crystal & space group & case & functional & remark & result \\
\hline
(0001) face of bare cobalt & - & ordered monolayer of the sulfonic acid C12H26O3S (R-SO3H → RSO3* + ½ H2, R = dodecyl), grafting density 3.81 molecules/nm², 1 per simulation cell & r2SCAN+rVV10 on rev-vdW-DF2 geometries & this kind of calculation missed its lab check; such changes were mostly too negative & work function change upon coating -0.58 eV \\
quartz (SiO2) & P3221 & Br on the O site (Br_O), M_tot = 1 μ_B at q = 0, M_tot = 0 μ_B at q = -1 & r2SCAN & such energies were too low in their lab check & Franck-Condon photoionization energy for electron release from charge -1 4.21 eV; vertical emission energy for radiative hole capture at charge state -1 2.40 eV \\
interstitial H in amorphous In-Ga-Zn oxide (In:Ga:Zn = 1:1:2) & - & mean over O sites bonded to 2 In + 1 Zn & r2SCAN & a learned potential made the glass; not checked against measurements & energy relative to the average O site, charge +1 -0.37 eV \\
rock-salt ScSe & - & r²SCAN geometry & r2SCAN + spin-orbit coupling & the lattice has imaginary phonons at 295 K in one or more functionals & average carrier speed at the Fermi level 7.04 ×10⁵ m/s \\
reaction Co(acac)* + H* → Co* + Hacac* on Al/Co-terminated CoAl(110) & - & Hacac: acetylacetone (enol), acac: acetylacetonate & rev-vdW-DF2 & this method missed its lab check; the program warned about an electronic state; only an estimate, as no saddle converged & barrier height from the separately adsorbed reactants 2.33 eV \\
the gas-phase reaction Ti(OMe)3(OtBu) → Ti(OH)(OMe)3 + Me2C=CH2 & - & - & CCSD(T)//PBE0-D3(BJ) & not checked against measurements & Δ‡H at 298 K (one step) 230.0 kJ mol⁻¹ \\
RhGa3 & Cmcm & structure optimized with r2SCAN, axes chosen so that b > c > a & PBEsol + Boltzmann transport with a constant mean free path & not checked against measurements & transverse Lorentz-force magnetoresistance Δρ/ρ (mean over three axes, B × MFP = 100 T nm) 1.1 %; transverse Lorentz-force magnetoresistance Δρ/ρ (mean over three axes, B × MFP = 1000 T nm) 38 %; relative resistivity change from orbital motion in a longitudinal magnetic field, averaged over three axes at Bℓ = 100 T nm 0.59 %; relative resistivity change from orbital motion in a longitudinal magnetic field, averaged over three axes at Bℓ = 1000 T nm 15 % \\
gaseous GaMe2(CH2Ph) & - & - & PBE0-D3(BJ) & - & electric dipole moment 0.73 D; HOMO energy, E_HOMO -6.24 eV; calculated HOMO-LUMO energy gap 5.43 eV; zero-point vibrational energy (ZPVE) 497.3 kJ mol⁻¹; absolute entropy at 298 K (standard state) 464 J/(mol K); harmonic ν̃ of the most intense IR band 774 1/cm \\
monoclinic ZrO2 & P21/c & vacancy of O next to interstitial H, charge -2, spin 1/2, on the O site with 4 Zr at a mean 2.21 Å, about C1 symmetry, nucleus: Zr with 6 O at 2.08 to 2.27 Å, 3.44 Å from the atom with the most spin & r2SCAN on HSE06 geometries & not checked against measurements & quadrupole interaction constant eQV_zz/h for zirconium-91 -38.9 MHz \\
SiH3F on Si-terminated NiSi2(111) & - & - & rev-vdW-DF2 & this method missed its lab check on binding energies & Gibbs adsorption energy within the harmonic approximation at 200 °C and 10 Pa 0.81 eV; Gibbs adsorption energy within the harmonic approximation at 300 °C and 10 Pa 1.02 eV; Gibbs adsorption energy within the harmonic approximation at 400 °C and 10 Pa 1.22 eV \\
cyclo[C(CHC)CH(O)CCHCHCH]* → cyclo[C(CHC)CCHCHCCH(O)]* + H* on Ru(10-15) & - & - & rev-vdW-DF2 & this method missed its lab check & activation energy from the adsorbed reactant 0.72 eV \\
Rh atom dissolved interstitially in amorphous HfSiO4 & - & q = +3, E_F = E_g/2 above the VBM, average of the lowest-energy sites of all cells & PBEsol on r2SCAN geometries & not checked against measurements; a learned potential made the glass & E_sol (ref. bulk Rh) 4.70 eV; solution energy relative to a free rhodium atom -1.97 eV \\
second intermediate in the aqueous cleavage of the Si-N bond of Si(NH2)2F-NHSiH3 (a cluster model of silicon nitride) by acid hydrolysis with H3O⁺ & - & 4 further explicit waters, etchant at 1 mol/L, associative path; at this point: adduct & B3LYP-D4/C-PCM & a structure keeps a stray imaginary mode & interatomic distance r(Si-N) for the bond to the departing group 1.729 Å; length of the new Si-O bond 1.703 Å; angle between the newly formed bond and the leaving-group bond 118 ° \\
gas-phase dissociative electron attachment e⁻ + GeHMe2Cl → GeMe2Cl + H⁻ & - & - & r2SCAN-D4//ωB97X-D3(BJ) & not checked against measurements & thermodynamic threshold energy at 0 K 2.72 eV \\
monoclinic HfO2(010) between TiN(001) electrodes with 3.7 more O per nm² & - & Hf atom (bonded to 6 O at 2.04 to 2.16 Å; 3.4 Å into the monoclinic HfO2(010) from the electrode's outer plane) in a stack & PBEsol ΔSCF on r2SCAN geometries & atoms' shifts narrowly missed their lab check; one small model of the interface; a final state screened by an electron from the metal, up to 1 eV under the poorly screened one; the oxide's binding energies are probably too high & Fermi-referenced Hf 4f binding energy of the solid minus the vacuum-referenced value for HfF4 gas -8.37 eV \\
melt-quenched amorphous InGaZnO4 (quench rate 3 K/ps) & - & interstitial H (charge 0; as H on metal; nearest metals Zn at 1.8 Å, Ga at 2.1 Å, Ga at 2.4 Å, Ga at 2.6 Å and Ga at 3.3 Å) & HSE06 on r2SCAN geometries & not checked against measurements; a learned potential made the glass; the structure isn't a minimum in HSE06; this form is never the stable one in HSE06 & second-moment width √M_2 of the full In, Ga and H ESR hyperfine envelope 19.2 mT; standard deviation of the full EPR spectrum due to In, Ga and H hyperfine splittings excluding the largest-contributing nucleus 5.2 mT; spin-density participation ratio normalised to a cell of about 170 atoms 0.032 \\
isolated slab with 8 metal-atom layers built from bulk P42/nmc HfO2 in the (001) orientation & - & indexing cell: 3.6 × 3.6 × 5.2 Å, in-plane lattice: relaxed, reference area: as cut, surfaces: bare & r2SCAN+rVV10 & not checked against measurements; the film left that phase as it relaxed, and what it became depends on the search & lower principal in-plane strain from the bulk's lattice (positive if tensile) -6.10 %; higher principal in-plane strain from the bulk's lattice (positive if tensile) 7.32 %; energy gained by relaxing the in-plane lattice 113.6 meV per cation \\
aqueous conversion of [La(C6H5O7)(H2O)6] (tricapped trigonal prismatic, singlet, ligand bound by 3 carboxyl O, protonated at alcohol O) to [La(C6H5O7)(H2O)5] (dodecahedral, singlet, ligand bound by 1 alcohol OH and 2 carboxyl O, protonated at coordinated alcohol O) & - & balanced by liquid water; ligand, in any protonation state: citrate & PBE0-D3(BJ)/SMD//B3LYP-D4 with no outer waters & not checked against measurements & ΔG°(25 °C) -23.1 kJ mol⁻¹ \\
Ni5Al3 & Cmmm & c < a < b setting & r2SCAN + Boltzmann transport with electron-phonon scattering & this method missed its lab check & a-axis phonon-limited resistivity at 295 K 10.8 μΩ·cm; b-axis phonon-limited resistivity at 295 K 18.6 μΩ·cm; electrical resistivity due to phonon scattering at 295 K, current along c 10.8 μΩ·cm; electron-phonon resistivity ρ_e-ph at 295 K (inverse of the orientationally averaged conductivity) 12.6 μΩ·cm; λ_mfp at 295 K, from ρλ/ρ_e-ph 9.95 nm \\
gaseous MoO2(NH2)2 & - & name: diamidodioxomolybdenum & ωB97M-V without VV10//ωB97X-D3(BJ) & not checked against measurements & electronic contribution to the mean static polarizability 9.57 Å³ \\
wurtzite GaN with Sc on 45.8% of the cation sites & - & stress-free, one quasi-random Ga26Sc22N48 cell & r2SCAN+rVV10 & - & density ρ 4.783 g/cm³; effective polar phonon frequency (⊥ c) 537 1/cm; c-axis effective polar phonon wavenumber 444 1/cm \\
GaN & - & interstitial Ga (Ga_i), M_tot = 1 μ_B at q = +2, M_tot = 0 μ_B at q = +1 & HSE06 & - & configuration coordinate displacement ΔQ for the +2/+1 transition 6.61 amu^½ Å; largest single-atom relaxation between charge states +2 and +1 0.70 Å \\
hcp Zn & P63/mmc & (0001) top surface, current along [11-20], single crystal with fully diffuse surfaces & r2SCAN + a Boltzmann size-effect model & - & thin-film resistivity at 295 K and 5 nm thickness 12.8 μΩ·cm; thin-film resistivity at 295 K and 10 nm thickness 10.1 μΩ·cm; thin-film resistivity at 295 K and 20 nm thickness 8.56 μΩ·cm \\
bare anatase TiO2(101) & - & Cl atom (bonded to Ti of the surface) of reacted SiMe3Cl (split into C3H9Si (on O) and Cl (on Ti)), coverage 0.86 per nm² & HSE06 ΔSCF on r2SCAN+rVV10 geometries & not checked against measurements; other products may be lower & Cl 2p3/2 binding energy minus that of Cl bonded to Si in gaseous SiMe3Cl -2.10 eV \\
heavily doped SiGe (F-43m) with 1.56% substitution of Ge by Al ([Al] = 3.7×10²⁰ cm⁻³) & - & ordered alloy phase, periodic dopants in the neutral charge state, undoped r2SCAN lattice vectors, spin-orbit effects omitted & r2SCAN & not checked against measurements & calculated bandgap of the undoped material 0.774 eV \\
phosphosilicate glass with one P to eight Si (modelled as Si32P4O74) & - & reaction Si-O + NH3 → Si-NH2 + H-O of one molecule with one Si-O bond, at one 1.61 Å bond picked as typical, with the attacked Si bonded to 4 O, and the leaving O to 2 Si at an angle of 156° to the bond & r2SCAN+rVV10 & this method missed its lab check on reaction energies; the glass is a bond-switching model; other bonds change too; the attacked bond doesn't fully break & reaction energy relative to the gas-phase molecule and the pristine glass (negative = exothermic) 0.78 eV \\
O2 interstitial in amorphous Ga-Zn oxide with a cation ratio of Ga:Zn = 1:2 & - & void-adjacent site where it sits as triplet O2 in charge state 0, neither O bonded to a metal & HISS & a learned potential made the glass; not checked against measurements, and a related check on crystals missed; one site in one model; includes a lasting rearrangement of the glass & (0/-2) CTL below the CBM 1.17 eV; (-1/-2) CTL below the CBM 1.28 eV \\
adsorbed HI on unpassivated Ge(100) with a p(2×2) buckled-dimer reconstruction & - & coverage 0.78 per nm², reacted: split into I (on Ge) and H (on Ge), 1 I-H bond opened & r2SCAN+rVV10 & - & summed Bader charge over the original adsorbate atoms -0.66 e; adsorption-induced change in vacuum level, ΔE_vac 0.21 eV \\
Zr(NMe2)4 adsorbed on amorphous Si3N4 with 4.3 NH2 and 4.3 NH per nm² & - & coverage 0.86 per nm², intact & ωB97M-V//r2SCAN+rVV10 & not checked against measurements; partly dissociated, with a bond stretched by over 18%; one small patch, and a learned potential made the glass; the surface is metastable, as it has a lower form; a bond of the surface opens & adsorption energy (negative if bound) -1.83 eV \\
clean TiN(100) & - & reaction [CHO2]* + Ru(tmm)(CO)3 → [CHO2]Ru(tmm)(CO)2* + CO (Ru(tmm)(CO)3 = tricarbonyl(trimethylenemethane)ruthenium) at a full inhibitor layer of HCOOH (bound by HCOOH → CHO2* + ½ H2; 5.6 per nm²), 10 Pa gas pressure, 1.78 nm² cell & transition-state theory on r2SCAN+rVV10 & not checked against measurements; from a constrained structure, not a true saddle; with estimated vibrations & Arrhenius activation energy of the surface reaction starting from the adsorbed state at 250 °C 2.35 eV; log10 of the first-order pre-exponential factor for reaction of the adsorbed species in s⁻¹ at 250 °C 13.2; log10(k/s⁻¹) from the adsorbed state at 250 °C -9.5; base-10 logarithm of the reverse rate coefficient in s⁻¹ at 250 °C 8.5; log10 of the reaction probability at 250 °C -22.6 \\
hydroxyl-terminated α-Al2O3(0001) at a bridging OH coverage of 15.3 nm⁻² & - & Si atom (in Cl5Si2; bonded to 2 Cl and Si, and to 3 O of the surface) of the adsorbed product of the step O-H* + Si2Cl6 → O-Si(SiCl3)Cl2* + HCl (SiCl3 = trichlorosilyl), coverage = 0.73/nm2 & r2SCAN ΔSCF on r2SCAN+rVV10 geometries & not checked against measurements; the product may have lower forms & Si 2p3/2 XPS chemical shift referenced to the Si atom bonded to Si and 3 Cl in the free Si2Cl6 molecule -2.85 eV; initial-state Si 2p3/2 CLS vs. Si with 3 Cl and one Si as nearest neighbors in Si2Cl6 vapor -1.87 eV; relaxation contribution to the Si 2p3/2 chemical shift, referenced to silicon bonded to 3 Cl and one Si in the free Si2Cl6 molecule -0.98 eV \\
NbC & Fm-3m & H interstitial migration, H surrounded by 4 C and 3 Nb at the rate-determining saddle point for three-dimensional diffusion & r2SCAN & rough, from a coarse k-mesh & Ω_rel 2.7 Å³ \\